Calculated properties

With LAK, we obtain for rhombohedral nickel(II) sulfide a density of states N(E) averaged over approximately E_F ± 0.4 eV of 0.489 states/eV per atom.

Calculations on CoNiAsP (P3m1, no. 156) (superlattice, 1/1 stacking) with DFT (r2SCAN) yield a density of states N(E) averaged over approximately E_F ± 0.4 eV of 0.565 states/eV per atom.

With DFT (PBEsol), we obtain for ordered PdSi0.5Ge0.5 (P21/c, no. 14) (superlattice, 2/2 stacking) a density of states N(E) averaged over approximately E_F ± 0.4 eV of 0.306 states/eV per atom.

Calculations on CoNiGe4 (P4/mmm, no. 123) with DFT (r2SCAN) yield a density of states N(E) averaged over approximately E_F ± 0.4 eV of 0.337 states/eV per atom.

Calculations on LiSc (P4/mmm, no. 123) (superlattice, 1/1 stacking) with DFT (PBEsol) yield a density of states N(E) averaged over approximately E_F ± 0.4 eV of 1.296 states/eV per atom.

With DFT (PBEsol), we obtain for Pd2Fe2CoPtNi2 (Pmmm) (1 + 1 superlattice) a density of states N(E) averaged over approximately E_F ± 0.4 eV of 0.871 states/eV per atom, a DOS spin polarization near E_F of -57.26 % and a maximum local spin moment of 3.164 Bohr magnetons.

With DFT (PBEsol), we obtain for Y2Fe2CuNi6Pt (P-6m2, no. 187) (superlattice, 2/2 stacking) a density of states N(E) averaged over approximately E_F ± 0.4 eV of 0.967 states/eV per atom, a DOS spin polarization near E_F of -42.41 % and a maximum local spin moment of 2.620 Bohr magnetons.

With DFT-LDA, we obtain for VWSi2C4 (P3m1, no. 156) (superlattice, 1/1 stacking) a density of states N(E) averaged over approximately E_F ± 0.4 eV of 0.471 states/eV per atom.

Calculations on NbSiC2 (P63mc, no. 186) with DFT (PBEsol) yield a density of states N(E) averaged over approximately E_F ± 0.4 eV of 0.398 states/eV per atom.

With rVV10, we obtain for NbWTa2S3Te3Se2 (P3m1, no. 156) (superlattice, 1/1 stacking) a density of states N(E) averaged over approximately E_F ± 0.4 eV of 0.634 states/eV per atom.

Calculations on AgIn (C2/m, no. 12) with DFT (r2SCAN) yield a density of states N(E) averaged over approximately E_F ± 0.4 eV of 0.310 states/eV per atom.

Calculations on HfZrCN (Pm) (2 + 2 superlattice) with r2SCAN+rVV10 yield a density of states N(E) averaged over approximately E_F ± 0.4 eV of 0.234 states/eV per atom.

Calculations on Ti2TaNbSi2Ge2 (Pmm2) (1 + 1 superlattice) with DFT (r2SCAN) yield a density of states N(E) averaged over approximately E_F ± 0.4 eV of 0.477 states/eV per atom.

Calculations on Hf2Zn (I4/mmm, no. 139) with DFT (PBEsol) yield a density of states N(E) averaged over approximately E_F ± 0.4 eV of 0.743 states/eV per atom.

With DFT (PBE), we obtain for TiW2 (Fmmm, no. 69) a density of states N(E) averaged over approximately E_F ± 0.4 eV of 0.937 states/eV per atom.

Calculations on MoWRu4Co2 (P-6m2) (2 + 2 superlattice) with DFT-LDA yield a density of states N(E) averaged over approximately E_F ± 0.4 eV of 1.183 states/eV per atom, a DOS spin polarization near E_F of -0.14 % and a maximum local spin moment of 0.905 Bohr magnetons.

Calculations on Ni4PtGeSi2 (Pmm2) (1 + 1 superlattice) with DFT (r2SCAN) (remark: doubtful: the average over energy may be far from the value at the Fermi level itself, and can even change the other way) yield a density of states N(E) averaged over approximately E_F ± 0.4 eV of 0.560 states/eV per atom.

Calculations on ZrTi (P-3m1) (4 + 4 superlattice) with SCAN yield a density of states N(E) averaged over approximately E_F ± 0.4 eV of 1.070 states/eV per atom.

Calculations on MnP-type palladium monogermanide with DFT (PBE) yield a density of states N(E) averaged over approximately E_F ± 0.4 eV of 0.290 states/eV per atom.

With DFT-LDA, we obtain for Nb2CN (R-3m, no. 166) a density of states N(E) averaged over approximately E_F ± 0.4 eV of 0.454 states/eV per atom.

Calculations on HfZr3N4 (Cmmm) with DFT-LDA yield a density of states N(E) averaged over approximately E_F ± 0.4 eV of 0.330 states/eV per atom.

Calculations on Ag2PdSn (Pmn21, no. 31) with DFT-LDA yield a density of states N(E) averaged over approximately E_F ± 0.4 eV of 0.353 states/eV per atom.

With DFT (r2SCAN), we obtain for W3Re (P2/m) a density of states N(E) averaged over approximately E_F ± 0.4 eV of 0.627 states/eV per atom.

Calculations on FeW (P4/mmm, no. 123) (superlattice, 3/3 stacking) with RPBE yield a density of states N(E) averaged over approximately E_F ± 0.4 eV of 0.735 states/eV per atom, a DOS spin polarization near E_F of -9.60 % and a maximum local spin moment of 2.566 Bohr magnetons.